Computed values

Calculations on glassy 88.9ZnO·11.1Ga2O3 with r²SCAN+rVV10 (remark: a learned potential made the glass) yield a ρ of 5.373 g/cm³, a Young's modulus of 88.3 GPa, a ⟨CN_cation⟩ of 4.10, an average bond distance of 1.953 Å and a formation energy per atom (E_form) of -1.64 eV atom⁻¹. Calculations on amorphous Sb25Ge15Se60 with r²SCAN+rVV10 (remark: a learned potential made the glass) yield a ρ of 4.875 g/cm³, a Young's modulus of 18.6 GPa, a mean coordination of 2.60, an average bond distance of 2.539 Å and a formation energy per atom (E_form) of -0.187 eV atom⁻¹. Calculations on amorphous Fe55B31Al7Zr7 with r²SCAN (remark: a learned potential made the glass) yield a ρ of 6.604 g/cm³, a mean coordination of 11.7, an average bond distance of 2.459 Å and a formation energy per atom (E_form) of -0.107 eV atom⁻¹. Calculations on a-Ca70Zr20Co10 with r²SCAN (remark: a learned potential made the glass) yield a ρ of 2.426 g/cm³, a mean coordination of 12.2, an average bond distance of 3.648 Å and a formation energy per atom (E_form) of 0.123 eV atom⁻¹. Calculations on glassy As30Sb8Te42Se20 with r²SCAN+rVV10 (remark: a learned potential made the glass) yield a ρ of 5.245 g/cm³, a Young's modulus of 18.7 GPa, a mean coordination of 2.46, an average bond distance of 2.637 Å and a formation energy per atom (E_form) of 0.0422 eV atom⁻¹. Calculations on glassy 71ZnO·29In2O3 with r²SCAN+rVV10 (remark: a learned potential made the glass) yield a ρ of 6.195 g/cm³, a Young's modulus of 97.4 GPa, a ⟨CN_cation⟩ of 4.77, an average bond distance of 2.073 Å and a formation energy per atom (E_form) of -1.64 eV atom⁻¹. Calculations on glassy As50Sb20Se30 with r²SCAN+rVV10 (remark: a learned potential made the glass) yield a ρ of 5.026 g/cm³, a Young's modulus of 22.6 GPa, a mean coordination of 2.74, an average bond distance of 2.559 Å and a formation energy per atom (E_form) of 0.0107 eV atom⁻¹. Calculations on a-Ni40Fe36B17C7 with r²SCAN (remark: a learned potential made the glass) yield a ρ of 7.721 g/cm³, a mean coordination of 11.7, an average bond distance of 2.408 Å and a formation energy per atom (E_form) of 0.0412 eV atom⁻¹. Calculations on amorphous W50B39Ta11 with r²SCAN (remark: a learned potential made the glass) yield a ρ of 15.46 g/cm³, a mean coordination of 11.3, an average bond distance of 2.604 Å and a formation energy per atom (E_form) of -0.0431 eV atom⁻¹. Calculations on glassy 73ZnO-21.2WO3-3.2In2O3-2.6Ga2O3 (mol%) with r²SCAN+rVV10 (remark: a learned potential made the glass) yield a ρ of 6.032 g/cm³, a Young's modulus of 69.3 GPa, a ⟨CN_cation⟩ of 4.54, an average bond distance of 1.960 Å and a formation energy per atom (E_form) of -1.81 eV atom⁻¹. With r²SCAN+rVV10, we obtain for amorphous Ge20Ag18S62 (remark: a learned potential made the glass) a ρ of 3.861 g/cm³, a Young's modulus of 26.8 GPa, a mean coordination of 3.19, an average bond distance of 2.384 Å and a formation energy per atom (E_form) of -0.171 eV atom⁻¹. Calculations on glassy Si0.94Ca0.06O0.776N0.776 with r²SCAN+rVV10 (remark: a learned potential made the glass) yield a ρ of 2.753 g/cm³, a Young's modulus of 153 GPa, a ⟨CN_cation⟩ of 4.10, an average bond distance of 1.765 Å and a formation energy per atom (E_form) of -1.94 eV atom⁻¹. With r²SCAN, we obtain for a-Co38Fe38B24 (remark: a learned potential made the glass) a ρ of 7.745 g/cm³, a mean coordination of 12.2, an average bond distance of 2.419 Å and a formation energy per atom (E_form) of -0.0114 eV atom⁻¹. Calculations on glassy Ge24Sb8Te68 with r²SCAN+rVV10 (remark: a learned potential made the glass) yield a ρ of 5.485 g/cm³, a Young's modulus of 20.4 GPa, a mean coordination of 2.62, an average bond distance of 2.717 Å and a formation energy per atom (E_form) of 0.0462 eV atom⁻¹. Calculations on glassy Si0.8Mg0.2O1.4N0.267 with r²SCAN+rVV10 (remark: a learned potential made the glass) yield a ρ of 2.611 g/cm³, a Young's modulus of 104 GPa, a ⟨CN_cation⟩ of 4.12, an average bond distance of 1.737 Å and a formation energy per atom (E_form) of -2.62 eV atom⁻¹. With r²SCAN+rVV10, we obtain for glassy Hf0.62La0.38O1.272N0.359 (remark: a learned potential made the glass) a ρ of 8.307 g/cm³, a Young's modulus of 113 GPa, a ⟨CN_cation⟩ of 6.28, an average bond distance of 2.281 Å and a formation energy per atom (E_form) of -3.26 eV atom⁻¹. With r²SCAN+rVV10, we obtain for glassy 51Al2O3·35Sc2O3·14Lu2O3 (remark: a learned potential made the glass) a ρ of 4.357 g/cm³, a Young's modulus of 133 GPa, a ⟨CN_cation⟩ of 5.17, an average bond distance of 1.996 Å and a formation energy per atom (E_form) of -3.49 eV atom⁻¹. Calculations on glassy Ge29Si20Te27Se24 with r²SCAN+rVV10 (remark: a learned potential made the glass) yield a ρ of 4.498 g/cm³, a Young's modulus of 27.1 GPa, a mean coordination of 2.96, an average bond distance of 2.508 Å and a formation energy per atom (E_form) of -0.0604 eV atom⁻¹. With r²SCAN, we obtain for a-Co57Nb9B34 (remark: a learned potential made the glass) a ρ of 7.981 g/cm³, a mean coordination of 11.7, an average bond distance of 2.368 Å and a formation energy per atom (E_form) of -0.0960 eV atom⁻¹. Calculations on glassy Ge24Sb20Te30Se26 with r²SCAN+rVV10 (remark: a learned potential made the glass) yield a ρ of 5.299 g/cm³, a Young's modulus of 22.4 GPa, a mean coordination of 2.76, an average bond distance of 2.669 Å and a formation energy per atom (E_form) of -0.0594 eV atom⁻¹. With r²SCAN+rVV10, we obtain for glassy Ge9Te36Se55 (remark: a learned potential made the glass) a ρ of 4.885 g/cm³, a Young's modulus of 15.6 GPa, a mean coordination of 2.25, an average bond distance of 2.529 Å and a formation energy per atom (E_form) of 0.0219 eV atom⁻¹. With r²SCAN, we obtain for a-Co62B29C9 (remark: a learned potential made the glass) a ρ of 7.787 g/cm³, an average bond distance of 2.296 Å and a formation energy per atom (E_form) of 0.0680 eV atom⁻¹. Calculations on glassy Si0.7Mg0.3O0.696N0.669 with r²SCAN+rVV10 (remark: a learned potential made the glass) yield a ρ of 2.876 g/cm³, a Young's modulus of 158 GPa, a ⟨CN_cation⟩ of 4.23, an average bond distance of 1.829 Å and a formation energy per atom (E_form) of -2.01 eV atom⁻¹. With r²SCAN+rVV10, we obtain for glassy 64.8Al2O3-13K2O-7.4B2O3-14.8SiO2 (mol%) (remark: a learned potential made the glass) a ρ of 2.679 g/cm³, a Young's modulus of 91.6 GPa, a ⟨CN_cation⟩ of 4.66, an average bond distance of 2.002 Å and a formation energy per atom (E_form) of -3.04 eV atom⁻¹.